[HSE06 ΔSCF on r²SCAN+rVV10 geometries] amorphous Al2O3 with 7.2 OH per nm², surface Al atom (bonded to 5 O, and to O of the adsorbate; 2.1 Å below the adsorbate-free surface's top heavy atom) beside intact adsorbed CoCp(CO)2, coverage 0.90 per nm² (remark: its lab check passed, but had no case like this; one small patch, and a learned potential made the glass; the surface is metastable, as it has a lower form): XPS chemical shift of Al 2p3/2 from the substrate component = 0.85 eV